Within MACE-MPA-0 (machine-learned potential), Cu3In2Mg (P-3m1) (remark: without LO-TO splitting) is found to have an ω_max(Γ) of 218 1/cm.